Computed values

Li<sub>5</sub>Ni<sub>2</sub>F<sub>12</sub> (space group P312, trigonal); r²SCAN+U; mass per unit volume: 3.53 g cm⁻³
AgIO3 (space group Pnma); r2SCAN; mass per unit volume: 5.92 g cm⁻³; decomposition energy ΔE<sub>d</sub> (compound minus competing phases): 27 meV per atom; E<sub>coh</sub>: 2.82 eV atom⁻¹; vs experimental value: AgIO3 (orthorhombic, Pca21): density = 5.89 g/cm³
quadruple perovskite LaMn<sub>3</sub>Cr<sub>4</sub>O<sub>12</sub>; r2SCAN; mass per unit volume: 5.79 g cm⁻³; decomposition energy ΔE<sub>d</sub> (compound minus competing phases): -9 meV per atom; E<sub>coh</sub>: 5.60 eV atom⁻¹
MnPt(CN)<sub>3</sub> (space group P-1, triclinic); r2SCAN; mass per unit volume: 4.73 g cm⁻³; decomposition energy ΔE<sub>d</sub> (compound minus competing phases): 259 meV per atom; E<sub>coh</sub>: 5.70 eV atom⁻¹